First-principles data

| crystal | functional | remark | thermochemical reaction threshold ΔE(0 K) [eV] |
|---|---|---|---|
| gas-phase dissociative electron attachment e⁻ + Te(OH)(OMe) → Te(OMe)⁻ + OH | B2GP-PLYP-D3(BJ)//ωB97X-D3(BJ) | not checked against measurements | 1.00 |